Simulation summary

Task: estimate the r²SCAN shifted to the HSE06 gap result for LiAg2VS4 (#121).
Answer: n(0) 2.88, optical dielectric constant 8.31, refractive index at 589 nm 3.87, zero-frequency electronic birefringence Δn(0) 0.239, birefringence (λ = 589 nm) 0.722 and threshold energy for direct absorption of 1 per micrometer 1.58 eV

Task: estimate the r²SCAN+rVV10 shifted to the HSE06 gap result for K2SeBr6 (#225).
Answer: n(0) 2.35, optical dielectric constant 5.54, refractive index at 589 nm 2.70, threshold energy for direct absorption of 1 per micrometer 2.64 eV, calculated absorption onset energy minus bandgap 0.37 eV and threshold energy for direct absorption of 10 per micrometer 2.68 eV

Task: estimate the r²SCAN+rVV10 shifted to the HSE06 gap result for C6H4BCl3N2Se (#12).
Answer: n(0) 1.97, optical dielectric constant 3.87, refractive index at 589 nm 2.14, zero-frequency electronic birefringence Δn(0) 0.597, birefringence (λ = 589 nm) 0.841 and threshold energy for direct absorption of 1 per micrometer 2.38 eV

Q: What does r²SCAN+rVV10 shifted to the HSE06 gap give for RbAgIBr6 (#44)?
A: The n(0) is 2.44, the optical dielectric constant is 5.95, the refractive index at 589 nm is 2.68, the zero-frequency electronic birefringence Δn(0) is 1.076, the birefringence (λ = 589 nm) is 1.525 and the threshold energy for direct absorption of 1 per micrometer is 1.28 eV.

Q: What does r²SCAN+rVV10 shifted to the HSE06 gap give for Cs2NaTlI4 (#10)?
A: The n(0) is 1.89, the optical dielectric constant is 3.57, the refractive index at 589 nm is 1.95, the zero-frequency electronic birefringence Δn(0) is 0.023, the birefringence (λ = 589 nm) is 0.029 and the V-number is 19.

Task: estimate the r²SCAN shifted to the HSE06 gap result for CTGS (Ca3Ga3TaSi2O14).
Answer: n(0) 1.78, optical dielectric constant 3.15, refractive index at 589 nm 1.80, zero-frequency electronic birefringence Δn(0) 0.043, birefringence (λ = 589 nm) 0.047 and V-number 50

Task: estimate the r²SCAN+U shifted to the HSE06 gap result for V5O9 (#1).
Answer: n(0) 2.92, optical dielectric constant 8.54, refractive index at 589 nm 3.34, zero-frequency electronic birefringence Δn(0) 0.412, birefringence (λ = 589 nm) 1.016 and threshold energy for direct absorption of 1 per micrometer 1.46 eV

Q: What does r²SCAN+rVV10 shifted to the HSE06 gap give for Rb2NaAmBr6 (#225)?
A: The n(0) is 1.69, the optical dielectric constant is 2.87, the refractive index at 589 nm is 1.73, the threshold energy for direct absorption of 1 per micrometer is 2.67 eV, the calculated absorption onset energy minus bandgap is 0.12 eV and the threshold energy for direct absorption of 10 per micrometer is 6.20 eV.

Task: estimate the r²SCAN shifted to the HSE06 gap result for Ba3NdIrO6 (#167).
Answer: n(0) 2.15, optical dielectric constant 4.64, refractive index at 589 nm 2.24, zero-frequency electronic birefringence Δn(0) 0.143, birefringence (λ = 589 nm) 0.179 and V-number 16

Q: What does r²SCAN shifted to the HSE06 gap give for SrLu2F8 (#12)?
A: The n(0) is 1.55, the optical dielectric constant is 2.39, the refractive index at 589 nm is 1.55, the zero-frequency electronic birefringence Δn(0) is 0.021, the birefringence (λ = 589 nm) is 0.021 and the V-number is 110.

Task: estimate the r²SCAN shifted to the HSE06 gap result for SrYAgF6 (#163).
Answer: n(0) 1.47, optical dielectric constant 2.16, refractive index at 589 nm 1.48, zero-frequency electronic birefringence Δn(0) 0.019, birefringence (λ = 589 nm) 0.020 and V-number 79

Q: What does r²SCAN+U shifted to the HSE06 gap give for Ba2CmMoO6 (#2)?
A: The n(0) is 2.30, the optical dielectric constant is 5.31, the refractive index at 589 nm is 2.53, the zero-frequency electronic birefringence Δn(0) is 0.126, the birefringence (λ = 589 nm) is 0.270 and the threshold energy for direct absorption of 1 per micrometer is 1.96 eV.

Task: estimate the r²SCAN+rVV10 shifted to the HSE06 gap result for ordered Cd0.75Zn0.25Te (#121).
Answer: n(0) 2.70, optical dielectric constant 7.28, refractive index at 589 nm 3.03, zero-frequency electronic birefringence Δn(0) 0.005, birefringence (λ = 589 nm) 0.001 and threshold energy for direct absorption of 1 per micrometer 1.74 eV

Task: estimate the r²SCAN+rVV10 shifted to the HSE06 gap result for C17H11BrN2 (P-1).
Answer: n(0) 1.99, optical dielectric constant 3.95, refractive index at 589 nm 2.17, zero-frequency electronic birefringence Δn(0) 0.563, birefringence (λ = 589 nm) 0.725 and threshold energy for direct absorption of 1 per micrometer 2.43 eV

Q: What does r²SCAN shifted to the HSE06 gap give for Li3GdAs2 (#164)?
A: The n(0) is 3.28, the optical dielectric constant is 10.7, the refractive index at 589 nm is 4.35, the zero-frequency electronic birefringence Δn(0) is 0.026, the birefringence (λ = 589 nm) is 0.964 and the threshold energy for direct absorption of 1 per micrometer is 1.56 eV.

Task: estimate the r²SCAN+U shifted to the HSE06 gap result for Ni2MnTi3(PO4)6 (#146).
Answer: n(0) 1.85, optical dielectric constant 3.43, refractive index at 589 nm 1.93, zero-frequency electronic birefringence Δn(0) 0.015, birefringence (λ = 589 nm) 0.010 and threshold energy for direct absorption of 1 per micrometer 2.30 eV